DFT results

We ran r2SCAN+rVV10 on Sc2GeSiO7 [Cm] (+0.8% biaxial strain in the (001) plane) and found that its V/N is 12.0 Å³/atom.